Calculated properties

| crystal | space group | system | theory | remark | result |
|---|---|---|---|---|---|
| WMoSe3Te | P-6m2 | As substituting for Se (site 2 of 3), 1 in 18 | r2SCAN | doubtful | net spin moment of the cell 0.198 μB; largest spin moment on one atom 0.035 μB |
| SnPS3 | - | Tl substituting for Sn in a sheet, 16.7% Tl | vdW-DF | doubtful | net spin moment of the cell 0.484 μB; largest spin moment on one atom 0.046 μB |
| La3CrAlS7 | P63 | neutral S vacancy (site 2 of 3), 24-atom cell | r2SCAN+rVV10 | - | net spin moment of the cell 8 μB; largest spin moment on one atom 3.675 μB |
| BaV2F6 | P-31m | neutral V vacancy, 27-atom cell | r2SCAN+D3(BJ)-ATM | not the ground state | net spin moment of the cell 13 μB; largest spin moment on one atom 2.321 μB |
| Ti3LiO6 | R3, rhombohedral | neutral titanium vacancy (VTi) (site 2 of 3), 40-atom simulation cell | LDA | - | net spin moment of the cell 0.003 μB; largest spin moment on one atom 0.000 μB |
| SiO2 | P212121 | Li substituting for Si (site 1 of 2), 1 in 8 | PBEsol | - | net spin moment of the cell 3 μB; largest spin moment on one atom 0.611 μB |
| CsLi2Sb | Pmmn | neutral Sb vacancy, 32-atom cell | PBEsol | doubtful: the moment doesn't fit the electron count, so bands are partly filled on this k-mesh | net spin moment of the cell 0.683 μB; largest spin moment on one atom 0.021 μB |
| monoclinic HfO2 | P21/c | Br substituting for O (3-fold site), 1 in 16 | LDA | doubtful: the moment doesn't fit the electron count, so bands are partly filled on this k-mesh | net spin moment of the cell 0.846 μB; largest spin moment on one atom 0.251 μB |
| ZnN6 | C2, monoclinic | nitrogen-site fluorine (FN) (site 4 of 8), 2.78% F doping | r2SCAN+rVV10 | - | net spin moment of the cell 2 μB; largest spin moment on one atom 0.610 μB |
| α-tungstia | P4/ncc, tetragonal | tungsten-site gold (AuW), 1 out of 8 | r2SCAN | - | net spin moment of the cell 1 μB |
| Au4Pd4Cr | I4/mmm, tetragonal | neutral interstitial boron atom (B_i), 27-atom simulation cell | PBEsol | not the ground state; doubtful | net spin moment of the cell 10.98 μB |
| VHfO4 | P2/c, monoclinic | neutral interstitial lithium atom (Li_i), 24-atom simulation cell | OFR2 | - | net spin moment of the cell 5 μB; largest spin moment on one atom 1.419 μB |
| Fe2Cs6O5 | Cm, monoclinic | iron-site chromium (CrFe) (site 1 of 2), 1 out of 4 | PBEsol | - | net spin moment of the cell 2 μB; largest spin moment on one atom 2.947 μB |
| SnI2O6F2 | - | Cl substituting for O (site 1 of 3) in a sheet, 1 in 18 | r2SCAN+rVV10 | - | net spin moment of the cell 1 μB; largest spin moment on one atom 0.156 μB |
| Sn4Cu3CaO12 | Im-3, cubic | oxygen-site nitrogen (NO), 1 out of 24 | r2SCAN | - | net spin moment of the cell 5 μB; largest spin moment on one atom 0.680 μB |
| In5KS8 | C2/m, monoclinic | neutral indium vacancy (VIn) (site 3 of 3), 28-atom simulation cell | AM05 | - | net spin moment of the cell 0.999 μB |
| B-type gadolinium sesquioxide | - | gadolinium-site scandium (ScGd) (site 1 of 3), 1 out of 12 | PBEsol | - | net spin moment of the cell 77 μB; largest spin moment on one atom 6.856 μB |
| hexagonal dilithium peroxide | - | lithium-site zirconium (ZrLi) (site 2 of 2), 1 out of 16 | rSCAN | - | net spin moment of the cell 3 μB; largest spin moment on one atom 0.414 μB |
| Cs3CoCl5 | I4/mcm | neutral Li interstitial, 36-atom cell | PBEsol | - | net spin moment of the cell 11 μB; largest spin moment on one atom 2.290 μB |
| alpha-nickel(II) molybdate | C2/m, monoclinic | nickel-site beryllium (BeNi) (site 1 of 2), 1 out of 4 | OFR2 | - | net spin moment of the cell 5.999 μB; largest spin moment on one atom 1.574 μB |
| silver thioaluminate | P3m1, trigonal | sulfur-site bismuth (BiS) (4-fold site), 5.56% Bi doping | vdW-DF2 | doubtful: the moment doesn't fit the electron count, so bands are partly filled on this k-mesh | net spin moment of the cell 0.776 μB; largest spin moment on one atom 0.190 μB |
| thortveitite-type YPS | - | silicon-site boron (BSi), 1 out of 6 | r2SCAN | - | net spin moment of the cell 1 μB; largest spin moment on one atom 0.556 μB |
| sodium strontium orthoborate | P2_1/c, monoclinic | neutral boron vacancy (VB), 48-atom simulation cell | r2SCAN | - | net spin moment of the cell 3 μB; largest spin moment on one atom 0.964 μB |
| hexagonal GST147 | - | antimony-site palladium (PdSb) (site 2 of 2), 1 out of 16 | rVV10 | doubtful: the moment doesn't fit the electron count, so bands are partly filled on this k-mesh | net spin moment of the cell 0.561 μB; largest spin moment on one atom 0.160 μB |
| Li6S2Se | C2/m, monoclinic | sulfur-site arsenic (AsS), 1 out of 8 | PBEsol | - | net spin moment of the cell 0.999 μB; largest spin moment on one atom 0.294 μB |
| TlCr5Se8 | C2/m | neutral Tl interstitial, 28-atom cell | PBEsol | doubtful: it relaxed to a cell whose proportions differ from the given one's by over 8% | net spin moment of the cell 30.11 μB; largest spin moment on one atom 2.926 μB |
| Eu2SiS4 | P21/m | Lu substituting for Eu (site 2 of 2), 12.5% Lu | HSE06 | doubtful | net spin moment of the cell 49 μB; largest spin moment on one atom 6.720 μB |
| rock salt lead monotelluride | Fm-3m, cubic | lead-site titanium (TiPb), 1 out of 16 | r2SCAN+rVV10 | - | net spin moment of the cell 1.991 μB; largest spin moment on one atom 1.788 μB |
| molybdic anhydride-II | - | molybdenum-site zinc (ZnMo), 25% Zn doping | TASK | - | net spin moment of the cell 4 μB; largest spin moment on one atom 1.539 μB |
| stannite SnCdCu2Te4 | - | cadmium-site molybdenum (MoCd), 1 out of 4 | r2SCAN+rVV10 | doubtful: the moment doesn't fit the electron count, so bands are partly filled on this k-mesh | net spin moment of the cell 1.625 μB; largest spin moment on one atom 1.104 μB |
| V4Ba3O13 | C2/c, monoclinic | oxygen-site hydrogen (H_O) (site 1 of 7), 1 out of 26 | r2SCAN | - | net spin moment of the cell 1 μB; largest spin moment on one atom 0.362 μB |
| 15R-zinc monosulfide | R3m, rhombohedral | sulfur-site carbon (CS) (site 4 of 5), 20% C doping | r2SCAN | doubtful: the moment doesn't fit the electron count, so bands are partly filled on this k-mesh | net spin moment of the cell 1.791 μB; largest spin moment on one atom 0.901 μB |